First-principles data

formula  space group  functional  remark  mixing enthalpy with respect to Imm2 InGaAlSb3 and Imm2 InGaAlAs3 [meV atom⁻¹]
In2Ga2Al2SbAs5  C2  revPBE+D3(BJ)  doubtful: it includes the strain energy of another functional's geometry  13.73
InGaAlSbAs2  C2  PBEsol+D3(BJ)  doubtful: it includes the strain energy of another functional's geometry  8.456
InGaAlSb2As  C2  revPBE+D3(BJ)  doubtful: it includes the strain energy of another functional's geometry  12.98